DFT results

When BaRh2In2 (I4/mmm) is calculated with r2SCAN, the principal component of the electric field gradient at the indium site is 1.93 ×10²¹ V/m², the In-site field-gradient asymmetry parameter is 0.00, the abs(CQ) for In is 36.0 MHz and the maximum indium nuclear quadrupole resonance (NQR) frequency is 5.99 MHz.

We ran r2SCAN on BiRhTe (Pmn2_1) and found that its principal component of the electric field gradient at the bismuth site is 70.0 ×10²¹ V/m², its Bi-site field-gradient asymmetry parameter is 0.19, its abs(CQ) for Bi is 714 MHz, its maximum bismuth nuclear quadrupole resonance (NQR) frequency is 119 MHz, its principal component of the electric field gradient at the rhodium site is -1.50 ×10²¹ V/m² and its Rh-site field-gradient asymmetry parameter is 0.35.

We ran r2SCAN+rVV10 on LiAgCeCl6 (P-31c) and found that its principal component of the electric field gradient at the lithium site is -0.017 ×10²¹ V/m², its Li-site field-gradient asymmetry parameter is 0.00, its abs(CQ) for Li is 0.016 MHz, its maximum lithium nuclear quadrupole resonance (NQR) frequency is 0.008 MHz, its principal component of the electric field gradient at the silver site is -0.29 ×10²¹ V/m² and its Ag-site field-gradient asymmetry parameter is 0.00.

We ran r2SCAN+U+rVV10 on NiCo2O6 (C2/m) and found that its principal component of the electric field gradient at the nickel site is -2.52 ×10²¹ V/m², its Ni-site field-gradient asymmetry parameter is 0.53, its abs(CQ) for Ni is 9.87 MHz, its maximum nickel nuclear quadrupole resonance (NQR) frequency is 5.16 MHz, its principal component of the electric field gradient at the cobalt site is 13.4 ×10²¹ V/m² and its Co-site field-gradient asymmetry parameter is 0.24.

When AuSn4Sb2 (C2/m) is calculated with r2SCAN+rVV10, the principal component of the electric field gradient at the antimony site is 7.79 ×10²¹ V/m², the Sb-site field-gradient asymmetry parameter is 0.13, the abs(CQ) for Sb is 102 MHz and the maximum antimony nuclear quadrupole resonance (NQR) frequency is 30.6 MHz.

When C6H12N2O8S3Zn (P21) is calculated with r2SCAN+rVV10, the principal component of the electric field gradient at the zinc site is 1.71 ×10²¹ V/m², the Zn-site field-gradient asymmetry parameter is 0.82, the abs(CQ) for Zn is 5.06 MHz and the maximum zinc nuclear quadrupole resonance (NQR) frequency is 1.38 MHz.

When Cs2Cd2AsP (P4mm) is calculated with r2SCAN+rVV10, the principal component of the electric field gradient at the cadmium site is -0.86 ×10²¹ V/m², the Cd-site field-gradient asymmetry parameter is 0.63, the principal component of the electric field gradient at the arsenic site is 1.37 ×10²¹ V/m², the As-site field-gradient asymmetry parameter is 0.00, the abs(CQ) for As is 10.3 MHz and the maximum arsenic nuclear quadrupole resonance (NQR) frequency is 5.16 MHz.

When Sc5Ti (Cmmm) is calculated with r2SCAN, the principal component of the electric field gradient at the titanium site is 0.35 ×10²¹ V/m², the Ti-site field-gradient asymmetry parameter is 0.87, the abs(CQ) for Ti is 2.10 MHz and the maximum titanium nuclear quadrupole resonance (NQR) frequency is 0.414 MHz.